DFT results

a-GaZnO (Ga:Zn = 1:1), O atom (neighbours Ga at 1.82 Å (which has 4 O), Zn at 2.01 Å (3 O), Zn at 2.07 Å (4 O), Ga at 2.10 Å (5 O); 2.61 Å from the defect) at an O vacancy with one H 2.2 Å away (charge -1; as H on metal; the missing O was bonded to 1 Ga and 3 Zn; the metals nearest to the vacant site are Zn at 1.5 Å, Zn at 1.9 Å, Zn at 2.1 Å, Ga at 2.3 Å and Ga at 3.4 Å) by r²SCAN (remark: such values missed their lab check; a learned potential made the glass; the structure isn't a minimum in HSE06; metals trap two of the electrons) => quadrupole coupling C_Q of ¹⁷O -3.83 MHz, field-gradient asymmetry η 0.04
amorphous oxide with a metal composition of In:Ga:Zn = 5:1:6, O atom (neighbours Ga at 1.86 Å (which has 4 O), Zn at 2.03 Å (3 O), In at 2.15 Å (6 O), Zn at 2.45 Å (5 O); 3.5 Å from the defect) at an O vacancy with one H 3.7 Å away (charge -1; as H on metal; the missing O was bonded to 2 In and 2 Zn; the metals nearest to the vacant site are Zn at 1.8 Å, In at 2.0 Å, Zn at 2.3 Å, In at 2.7 Å and In at 3.4 Å) by LAK on r2SCAN geometries (remark: such values missed their lab check; a learned potential made the glass; it may ionize in a larger cell; metals trap two of the electrons, and in HSE06 such forms are almost never as stable as charge +1) => quadrupole coupling C_Q of ¹⁷O 4.01 MHz, field-gradient asymmetry η 0.75
a-InZnO (In:Zn = 1:5), O atom (bonded to 4 Zn; 2.65 Å from the defect) at an O vacancy holding two H (charge 0; as two H on metals; the missing O was bonded to 4 Zn; nearest metals Zn at 1.9 Å, Zn at 1.9 Å, Zn at 2.3 Å, Zn at 2.4 Å and Zn at 3.1 Å) by HSE06 on r2SCAN geometries (remark: such values missed their lab check; a learned potential made the glass) => quadrupole coupling C_Q of ¹⁷O 2.03 MHz
amorphous In2O3 (a-In2O3), O atom (bonded to 4 In; 3.64 Å from the defect) at an O vacancy (charge +2; the missing O was bonded to 4 In; nearest metals In at 2.1 Å, In at 2.1 Å, In at 2.6 Å, In at 3.0 Å and In at 3.5 Å) by LAK on r2SCAN geometries (remark: such values missed their lab check; a learned potential made the glass) => quadrupole coupling C_Q of ¹⁷O 4.65 MHz
amorphous Ga-Zn oxide (Ga:Zn = 5:1), O atom (bonded to 3 Ga; 2.70 Å from the defect) at interstitial H (charge -1; as H on metal; nearest metals Zn at 1.7 Å, Ga at 1.7 Å, Zn at 2.5 Å, Ga at 2.9 Å and Ga at 3.1 Å) by LAK on r2SCAN geometries (remark: such values missed their lab check; a learned potential made the glass; usually not the lowest form at this charge) => quadrupole coupling C_Q of ¹⁷O 3.87 MHz
a-InGaO (In:Ga = 1:2), O atom (bonded to 2 In and 1 Ga; to 1 In and 2 Ga without the defect; 3.30 Å from the defect) at an O vacancy with two H 3.5 and 4.1 Å away (charge 0; as two H on metals; the missing O was bonded to 1 In and 2 Ga; the metals nearest to the vacant site are Ga at 2.0 Å, In at 2.0 Å, Ga at 2.3 Å, In at 3.0 Å and In at 3.5 Å) by LAK on r2SCAN geometries (remark: such values missed their lab check; a learned potential made the glass) => quadrupole coupling C_Q of ¹⁷O 4.96 MHz
amorphous Ga-Zn oxide (Ga:Zn = 1:2), O atom (bonded to 1 Ga and 3 Zn at 1.92 to 2.07 Å), defect-free, quenched sample 6 by r²SCAN (remark: such values missed their lab check; a learned potential made the glass) => quadrupole coupling C_Q of ¹⁷O -2.15 MHz, field-gradient asymmetry η 0.48
amorphous In-Ga-Zn oxide (In:Ga:Zn = 2:1:3), O atom (bonded to 1 In and 2 Zn at 1.88 to 2.14 Å), defect-free, quenched sample 3 by r²SCAN (remark: such values missed their lab check; a learned potential made the glass) => quadrupole coupling C_Q of ¹⁷O 4.46 MHz, field-gradient asymmetry η 0.43
amorphous In-Ga-Zn oxide (In:Ga:Zn = 2:3:1), O atom (bonded to 1 In and 2 Ga; 3.80 Å from the defect) at interstitial H (charge -1; as H on metal; nearest metals In at 1.9 Å, In at 2.0 Å, Ga at 2.7 Å, In at 3.1 Å and Zn at 3.2 Å) by r²SCAN (remark: such values missed their lab check; a learned potential made the glass; usually not the lowest form at this charge; includes a lasting rearrangement of the glass) => quadrupole coupling C_Q of ¹⁷O 5.10 MHz, field-gradient asymmetry η 0.42
a-InZnO (In:Zn = 1:3), O atom (bonded to 2 In and 2 Zn; 3.24 Å from the defect) at an O vacancy with one H 2.5 Å away (charge -1; as H on metal; the missing O was bonded to 1 In and 3 Zn; the metals nearest to the vacant site are Zn at 1.5 Å, Zn at 1.7 Å, In at 2.1 Å, Zn at 2.1 Å and Zn at 3.1 Å) by LAK on r2SCAN geometries (remark: such values missed their lab check; a learned potential made the glass; it may ionize in a larger cell; metals trap two of the electrons, and in HSE06 such forms are almost never as stable as charge +1) => quadrupole coupling C_Q of ¹⁷O -2.71 MHz
a-GaZnO (Ga:Zn = 2:1), O atom (bonded to 2 Ga and 1 Zn; 2.84 Å from the defect) at an O vacancy with two H 3.4 and 5.8 Å away (charge +2; as one H on metal and a hydroxyl; the missing O was bonded to 2 Ga and 1 Zn; the metals nearest to the vacant site are Ga at 1.7 Å, Ga at 2.0 Å, Zn at 2.2 Å, Ga at 3.3 Å and Zn at 3.4 Å) by LAK on r2SCAN geometries (remark: such values missed their lab check; a learned potential made the glass; includes a lasting rearrangement of the glass) => quadrupole coupling C_Q of ¹⁷O 5.58 MHz
amorphous In-Ga-Zn oxide (In:Ga:Zn = 1:1:2), O atom (bonded to 2 In and 1 Ga; 2.98 Å from the defect) at an O vacancy holding one H (charge -1; as H on metal; the missing O was bonded to 2 In and 2 Zn; nearest metals Zn at 1.7 Å, Zn at 2.0 Å, In at 2.1 Å, In at 2.1 Å and In at 3.1 Å) by r²SCAN (remark: such values missed their lab check; a learned potential made the glass; it may ionize in a larger cell; metals trap two of the electrons, and in HSE06 such forms are almost never as stable as charge +1) => quadrupole coupling C_Q of ¹⁷O 5.77 MHz, field-gradient asymmetry η 0.07
a-GaZnO (Ga:Zn = 1:5), O atom (bonded to 4 Zn; 2.42 Å from the defect) at an O vacancy holding one H (charge -1; as H on metal; the missing O was bonded to 1 Ga and 3 Zn; nearest metals Ga at 1.7 Å, Zn at 1.8 Å, Zn at 2.3 Å, Zn at 2.6 Å and Zn at 3.1 Å) by LAK on r2SCAN geometries (remark: such values missed their lab check; a learned potential made the glass; it may ionize in a larger cell; metals trap two of the electrons, and in HSE06 such forms are almost never as stable as charge +1; the sign means little, as η is near 1) => quadrupole coupling C_Q of ¹⁷O 1.33 MHz
amorphous Ga2O3 (a-Ga2O3), O atom (bonded to 3 Ga; 3.66 Å from the defect) at an O vacancy (charge +2; the missing O was bonded to 3 Ga; nearest metals Ga at 1.9 Å, Ga at 2.2 Å, Ga at 2.9 Å, Ga at 3.0 Å and Ga at 3.2 Å) by r²SCAN (remark: such values missed their lab check; a learned potential made the glass; includes a lasting rearrangement of the glass) => quadrupole coupling C_Q of ¹⁷O 4.94 MHz, field-gradient asymmetry η 0.25
a-InGaO (In:Ga = 1:5), O atom (bonded to 3 Ga at 1.82 to 1.97 Å), quenched structure 4, no defects by HSE06 on r2SCAN geometries (remark: such values missed their lab check; a learned potential made the glass) => quadrupole coupling C_Q of ¹⁷O 4.85 MHz
InGaZnO4 in a low-density amorphous state at 5.24 g/cm³, O atom (bonded to 2 In and 1 Ga; 3.21 Å from the defect) at an O vacancy with one H 4.2 Å away (charge -1; as H on metal; the missing O was bonded to 2 In and 1 Zn; the metals nearest to the vacant site are In at 1.6 Å, In at 1.8 Å, Zn at 2.2 Å, Zn at 2.6 Å and In at 3.4 Å) by LAK on r2SCAN geometries (remark: such values missed their lab check; a learned potential made the glass; metals trap two of the electrons, and in HSE06 such forms are almost never as stable as charge +1) => quadrupole coupling C_Q of ¹⁷O 3.48 MHz